First-principles data

Within r²SCAN+rVV10 with HSE06 band edges, cubic CdTe(100) on chalcopyrite CuInTe2(001), coincidence cell 2 is found to have a valence band lineup (film measured from the substrate) of -0.567 eV and a conduction band lineup (film measured from the substrate) of -0.107 eV.